Calculated properties

Q: What does r²SCAN give for the (0 0 1) facet of tetragonal KZr2Nb2Ge2O (P4/nmm)?
A: The work function is 1.50 eV.

Task: estimate the r²SCAN result for cubic Zn2PbSi6As8 (P4_332).
Answer: volume 23.6 Å³/atom

Q: What does r²SCAN give for hexagonal Zr6Ge2Si (P-62m)?
A: The net magnetic moment is 0.00 μB/atom.

Task: estimate the r²SCAN result for trigonal RaHf2N3 (P-3m1).
Answer: shear modulus 113 GPa and Young's modulus 275 GPa

Q: What does GGA-PBEsol give for the (0001) facet of rhombohedral SrScHf2N4 (R-3m)?
A: The surface energy is 1.29 J/m2.

Task: estimate the r²SCAN+rVV10 result for the (10-11) facet of trigonal SrLuScGa2OS6 (P312) (remark: may be polar).
Answer: surface energy 0.73 J/m2

Task: estimate the r²SCAN result for Co2O3 (R-3c).
Answer: volume 8.4 Å³/atom

Q: What does r²SCAN give for orthorhombic aluminum arsenate (C222_1)?
A: The shear modulus is 25 GPa and the Young's modulus is 49 GPa.

Task: estimate the r²SCAN result for the (0 7 1) facet of orthorhombic HfZnGa5P7 (C222).
Answer: surface energy 0.95 J/m2

Task: estimate the GGA-PBEsol result for rhombohedral YZrN2 (R-3m).
Answer: net magnetic moment 0.00 μB/atom

Q: What does HSE give for monoclinic Mg6Zn14MoTe3O32 (C2)?
A: The calculated band gap with spin-orbit coupling is 3.29 eV and the energy above competing phases is 38 meV/atom.

Task: estimate the HSE result for rhombohedral Ni6Al2O9 (R-3).
Answer: calculated band gap 4.99 eV

Q: What does r²SCAN give for the (2 1 0) facet of cubic MgAuAl (F-43m)?
A: The surface energy is 1.04 J/m2.

Task: estimate the r²SCAN+rVV10 result for a neutral Se vacancy in AgAuSe4 (P21/m).
Answer: change of the net moment by a vacancy 0.00 μB

Task: estimate the r²SCAN+rVV10 result for KCr2Te4 (Pmmn) (remark: the magnetic order is undecided).
Answer: net magnetic moment 0.79 μB/atom

Task: estimate the HSE result for monoclinic HfSi5N8 (C2/m).
Answer: calculated band gap 3.47 eV

Task: estimate the HSEsol result for cubic Cd3ZnTe4 (P-43m).
Answer: net magnetic moment 0.00 μB/atom

Q: What does the study of a defect (r²SCAN+rVV10, against HSE06's band edges, with one trapped carrier's self-interaction removed) give for the point defect Li_Mg in rhombohedral CaMgAsI (R-3m)?
A: The defect's formation energy in mid-gap, under the growth that favours it is 0.11 eV.

Task: estimate the r²SCANh result for triclinic Zn8Ta7O24(NSO3) (P1).
Answer: formation energy -2.36 eV/atom

Task: estimate the r²SCAN+rVV10 result for the (11-20) facet of rhombohedral Mg3Cd3Zn2S8 (R3m).
Answer: surface energy 0.67 J/m2

Task: estimate the r²SCAN result for the (1 3 1) facet of orthorhombic La2SnO (Cmcm).
Answer: surface energy 0.80 J/m2

Task: estimate the r²SCAN result for rhombohedral Y3ZnPO3F2 (R-3m).
Answer: calculated least direct gap 1.65 eV

Task: estimate the r²SCAN result for tetragonal NbNi4Bi (P4/nmm).
Answer: mean surface energy of the equilibrium shape 0.33 J/m², share of the equilibrium shape on its main form of face 87 %, flatness of the equilibrium shape 12.11, elongation of the equilibrium shape 1 and sphericity of the equilibrium shape 0.40

Q: What does r²SCAN give for tetragonal Mg2PN3 (P4_2/mnm)?
A: The bulk modulus is 150 GPa.